formula & symmetry & case & functional & remark & result \\
\hline
(10$\bar{1}$0)-oriented LaIr$_2$PdAl$_4$ surface & R$\bar{3}$m & thickness t = 6.1 Å & HISS & - & N(E) within ~0.2 eV of E$_F$ 0.410 states/eV per atom \\
Ca3Ir2Ge4 & C2/m & - & optB88-vdW & - & N(E) within ~0.2 eV of E$_F$ 0.422 states/eV per atom \\
(001)-oriented Ca$_8$PN$_4$ surface & F$\bar{4}$3m & thickness t = 15.7 Å & DFT-PBEsol & - & N(E) within ~0.2 eV of E$_F$ 0.232 states/eV per atom \\
(110)-oriented MgRuNiGa surface & F$\bar{4}$3m & thickness t = 10.5 Å & optB86b-vdW & doubtful & N(E) within ~0.2 eV of E$_F$ 0.672 states/eV per atom \\
RuRhPt$_2$Al$_4$ & P4mm & - & DFT-PBEsol & - & N(E) within ~0.2 eV of E$_F$ 0.275 states/eV per atom; Voigt–Reuss–Hill shear modulus 76.74 GPa; polycrystalline Young's modulus (Hill) 205.2 GPa; elastic constant C$_{11}$ 264.0 GPa; elastic constant C$_{12}$ 217.8 GPa; elastic constant C$_{13}$ 136.7 GPa \\
(11$\bar{2}$0)-oriented Au$_2$InSn surface & R3m & thickness t = 7.9 Å & HISS & - & N(E) within ~0.2 eV of E$_F$ 0.299 states/eV per atom \\
(001)-oriented IrRh$_2$ surface & I4$_1$/amd & thickness t = 22.8 Å & DFT (r2SCAN) & - & N(E) within ~0.2 eV of E$_F$ 1.267 states/eV per atom \\
(110)-oriented Mg$_4$Sc$_3$Ag surface & P4/mmm & thickness t = 12.3 Å & r2SCAN+SOC & - & N(E) within ~0.2 eV of E$_F$ 0.917 states/eV per atom \\
LaRuAsO & P4/nmm & - & DFT (LDA) & - & N(E) within ~0.2 eV of E$_F$ 0.288 states/eV per atom \\
(100)-oriented Hf$_3$Zr$_2$Mn surface & Cmmm & thickness t = 7.3 Å & DFT-PBEsol & - & N(E) within ~0.2 eV of E$_F$ 1.490 states/eV per atom \\
Au$_4$AgSn & - & slab cut parallel to the (010) plane, thickness ≈ 13 Å, indices referred to the ordered cell, Co substituted for the outermost Au & hybrid DFT (HSE06) & - & N(E) within ~0.2 eV of E$_F$ 0.247 states/eV per atom; spin polarization around the Fermi energy -10.76 %; maximum site-projected spin moment 2.019 Bohr magnetons \\
(010)-oriented Ag$_2$AlTe$_3$ surface & Cc & thickness t = 13.3 Å & HISS & - & N(E) within ~0.2 eV of E$_F$ 0.582 states/eV per atom \\
(11$\bar{2}$0)-oriented Ti$_2$GaC surface & R3m & thickness t = 7.6 Å & hybrid DFT (HSE06) & - & N(E) within ~0.2 eV of E$_F$ 0.509 states/eV per atom \\
(110)-oriented Hf$_2$Zr$_3$C$_2$N$_3$ surface & I4/mmm & thickness t = 9.2 Å & rev-vdW-DF2 & - & N(E) within ~0.2 eV of E$_F$ 0.203 states/eV per atom \\
(110)-oriented RhPdZnGa surface & P4mm & thickness t = 6.4 Å & DFT (LDA) & - & N(E) within ~0.2 eV of E$_F$ 0.374 states/eV per atom \\
(001)-oriented Ti$_5$Ru$_6$Al surface & Immm & thickness t = 6.4 Å & DFT-PBEsol & - & N(E) within ~0.2 eV of E$_F$ 0.788 states/eV per atom \\
VMo$_6$ & R$\bar{3}$m & - & DFT (r2SCAN) & - & N(E) within ~0.2 eV of E$_F$ 0.498 states/eV per atom \\
NiCuAl & Cmcm & (001) surface, 5.7 Å film & HSE12s & doubtful & N(E) within ~0.2 eV of E$_F$ 0.293 states/eV per atom \\
Sc$_2$InN & P6$_3$/mmc & - & BEEF-vdW & - & N(E) within ~0.2 eV of E$_F$ 0.574 states/eV per atom \\
(010)-oriented Y$_6$Au$_5$Sn surface & Cmmm & thickness t = 22.8 Å & HISS & - & N(E) within ~0.2 eV of E$_F$ 0.459 states/eV per atom \\
(100)-oriented Ca$_2$LaIr surface & Pnma & thickness t = 11.3 Å & DFT-PBEsol & - & N(E) within ~0.2 eV of E$_F$ 1.052 states/eV per atom \\
(10$\bar{1}$0)-oriented Ag$_5$Se surface & P$\bar{6}$2m & thickness t = 4.4 Å & rMS-RPBEl & - & N(E) within ~0.2 eV of E$_F$ 0.400 states/eV per atom \\
(100)-oriented Sc$_3$Pt$_2$Al surface & Immm & thickness t = 7.1 Å & HISS+SOC & - & N(E) within ~0.2 eV of E$_F$ 0.472 states/eV per atom \\
(0001)-oriented CaMg$_3$Cu$_3$ surface & P6$_3$/m & thickness t = 10.6 Å & HSE03 & - & N(E) within ~0.2 eV of E$_F$ 0.389 states/eV per atom \\
(010)-oriented Pd$_3$AgTe surface & P2$_1$/m & thickness t = 9.4 Å & WC & - & N(E) within ~0.2 eV of E$_F$ 0.460 states/eV per atom \\
TiPSe & - & slab cut parallel to the (001) plane, thickness ≈ 12 Å, indices referred to the ordered cell, S substituted for the outermost Se & DFT (LDA) & - & N(E) within ~0.2 eV of E$_F$ 0.472 states/eV per atom \\
HfGe$_2$BiO$_8$ & - & slab cut parallel to the (100) plane, ~10 Å thick, outermost O replaced by Se & HISS & doubtful & N(E) within ~0.2 eV of E$_F$ 0.082 states/eV per atom \\
AgCu & Cmmm & - & DFT (r2SCAN) & - & N(E) within ~0.2 eV of E$_F$ 0.274 states/eV per atom \\
TiIr2Ga & I4/mmm & - & DFT (r2SCAN) & - & N(E) within ~0.2 eV of E$_F$ 0.238 states/eV per atom; ⟨v$_F$⟩ 7.697 10⁵ m/s \\
(110)-oriented Ti$_2$InGa surface & P4/mmm & thickness t = 4.1 Å & hybrid DFT (HSE06) & - & N(E) within ~0.2 eV of E$_F$ 1.180 states/eV per atom \\
Pd$_2$AuCu$_3$ & P4/mmm & - & hybrid DFT (HSE06) & - & N(E) within ~0.2 eV of E$_F$ 0.178 states/eV per atom \\
(001)-oriented MgPd$_2$As surface & Cmcm & thickness t = 14.4 Å & DFT-PBEsol & - & N(E) within ~0.2 eV of E$_F$ 0.460 states/eV per atom \\